Calculated properties

La4RhPt2 (space group C2/m) by r²SCAN => DOS(E_F) (with SOC) 0.76 per eV per atom, cohesive energy with SOC 5.35 eV per atom
Rb2LaOsO6 (space group Fm-3m) by r²SCAN => DOS(E_F) (with SOC) 0.43 per eV per atom, cohesive energy with SOC 5.08 eV per atom
Lu6MoSb2 (space group P-62m) by r2SCAN+rVV10 => DOS(E_F) (with SOC) 0.27 per eV per atom
RbPdTe (space group C2/m) by r2SCAN+rVV10 => DOS(E_F) (with SOC) 0.33 per eV per atom
CaCePt2As2 (space group P-3m1) by r²SCAN => DOS(E_F) (with SOC) 0.83 per eV per atom
PtGa5 (space group I4/mcm) by r²SCAN => DOS(E_F) (with SOC) 0.13 per eV per atom
Ni3GaTe2 (space group P63/mmc) by r2SCAN+rVV10 => DOS(E_F) (with SOC) 0.62 per eV per atom
Hf3Ti2Al4 (space group C2/m) by r²SCAN => DOS(E_F) (with SOC) 0.61 per eV per atom, cohesive energy with SOC 4.98 eV per atom
Y2Ni2Sb (space group P4/mbm) by r²SCAN => DOS(E_F) (with SOC) 0.62 per eV per atom
RaAgAmS3 (space group C2/m) by r2SCAN+rVV10 => DOS(E_F) (with SOC) 0.43 per eV per atom
Pd14InBi (space group P4/mmm) by r²SCAN => DOS(E_F) (with SOC) 0.98 per eV per atom
La4Ag5Sb7 (space group I-42m) by r2SCAN+rVV10 => DOS(E_F) (with SOC) 0.18 per eV per atom
TaCr3Al2C2 (space group P3m1) by r²SCAN => DOS(E_F) (with SOC) 0.51 per eV per atom, cohesive energy with SOC 5.25 eV per atom
NiAuZn6 (space group P4/mmm) by r²SCAN => DOS(E_F) (with SOC) 0.24 per eV per atom
skutterudite YOs4P12 by r²SCAN => DOS(E_F) (with SOC) 0.29 per eV per atom, cohesive energy with SOC 5.11 eV per atom
Ca2InBi6 (space group C2/m) by r2SCAN+rVV10 => DOS(E_F) (with SOC) 0.49 per eV per atom